DFT results

the gas-phase reaction [Zn(tBu)2]2 → 2 Zn(tBu)2; PBE0-D3(BJ) (remark: not checked against measurements; the dimer is a loose pair); dissociation enthalpy at 298 K 34.9 kJ/mol; reaction entropy at 298 K and 1 bar 205 J/(mol K)
gaseous Te(vinyl), name: vinyltellurium; ωB97M-V//ωB97X-D3(BJ); Te 5p share of the orbital emptied by vertical ionization 98 %; root-mean-square radius of the orbital emptied by vertical ionization 1.6 Å
a-SiN:H ([H] = 20 at.%, cell composition Si44N62H26), reaction Si-N + HBr → Si-Br + H-N of one molecule with one Si-N bond, at one 1.74 Å bond picked for a low transition state, with the attacked Si bonded to 4 N, and the leaving N to 1 H and 2 Si at angles of 115° and 124° to the bond, in the product; r²SCAN+rVV10 (remark: the glass is a bond-switching model; the molecule falls apart with no barrier; the attacked bond doesn't fully break); distance from the attacked Si to the leaving N 1.96 Å; distance from the attacked Si to the molecule's Br 2.53 Å; distance from the molecule's Br to the transferred H 2.52 Å; distance from the leaving N to the transferred H 1.03 Å
alpha-cristobalite SiO2 (101) surface, single silanol coverage 4.9 /nm², reaction O-AlEt2* + H2O → O-AlEt(OH)* + C2H6 (co-reactant's ligand exchange; following O-H* + AlEt3 → O-AlEt2* + C2H6; the grafted Al is bonded to one O and one OH of the surface), 1.63 nm² surface cell; transition-state theory on ωB97M-V//r²SCAN+rVV10 with a CCSD(T) cluster correction (remark: r2SCAN+rVV10 missed its lab check on barriers); log10 of the rate of crossing the barrier in s⁻¹ (from the gas at 1 Torr, per free site, 200 °C) 1.8; log10 of the rate of crossing the barrier in s⁻¹ (from the gas at 1 Torr, per free site, 300 °C) 1.7; log10 of the rate of crossing the barrier in s⁻¹ (from the gas at 1 Torr, per free site, 400 °C) 1.7; log10 of the rate constant of crossing the barrier in s⁻¹ (from the adsorbed state, 100 °C) 1.0; log10 of the rate constant of crossing the barrier in s⁻¹ (from the adsorbed state, 200 °C) 3.3; log10 of the rate constant of crossing the barrier in s⁻¹ (from the adsorbed state, 300 °C) 4.8
Si(100)-(2×1), with one Cl on each dimer atom, Hf atom (in C4H12HfO4; bonded to 4 O, and to 2 Cl of the surface) of reacted Hf(OMe)4 (turned into C4H12Cl2HfO4 (with Cl2 from the slab, on Si)), coverage 0.85 per nm²; r²SCAN ΔSCF on r²SCAN+rVV10 geometries (remark: not checked against measurements; other products may be lower; less sure for a transition metal in a compound); core-level Hf 4f7/2 binding-energy shift (relative to Hf bonded to 4 O in gaseous Hf(OMe)4) 0.33 eV; initial-state part of the Hf 4f7/2 shift (relative to Hf bonded to 4 O in gaseous Hf(OMe)4) 1.88 eV; final-state (screening) part of the Hf 4f7/2 shift (relative to Hf bonded to 4 O in gaseous Hf(OMe)4) -1.55 eV
gas-phase TS for protolytic formation of W(NH2NH)Cl4 from WCl5 and N2H4 with release of HCl, doublet path, step 2 of 2; ωB97X-D3(BJ); W-Cl distance (bond that the reaction breaks) 3.97 Å; W-Cl Mayer bond order (bond that the reaction breaks) 0.06; H-N distance (bond that the reaction breaks) 1.20 Å; H-N Mayer bond order (bond that the reaction breaks) 0.51; W-N distance (bond that the reaction forms) 2.11 Å; W-N Mayer bond order (bond that the reaction forms) 1.34
removal of one hydrogen atom from an isolated SiH2FCl molecule to leave SiHFCl; B2GP-PLYP-D3(BJ)//ωB97X-D3(BJ) (remark: not checked against measurements); bond dissociation energy at 0 K 3.90 eV
a-InGaZnO4 (low density, 5.53 g/cc), Zn atom (bonded to 4 O; 3.47 Å from the defect) at an O vacancy holding two H (charge 0; as two H on metals; the missing O was bonded to 1 In and 2 Ga; nearest metals Ga at 1.6 Å, In at 2.2 Å, Ga at 2.5 Å, Zn at 2.9 Å and Ga at 3.6 Å); HSE06 on r²SCAN geometries (remark: such values missed their lab check; a learned potential made the glass); quadrupole coupling C_Q of ⁶⁷Zn -14.1 MHz